Simulation summary

compound & space group & method & bulk modulus B [GPa] \\
\hline
Cr1 Pb1 Ru2 & R-3m & SevenNet-l3i5 (machine-learned potential) & 178 \\
Zr3TiN & Pm-3m & SevenNet-l3i5 (machine-learned potential) & 131 \\